Simulation summary

r²SCAN run on V5Ir in Cmmm finished: density of states within about 0.2 eV of the Fermi level = 0.667 states/eV per atom
r2SCAN+rVV10 run on In2SrF4 in I4/mmm finished: bulk modulus = 35 GPa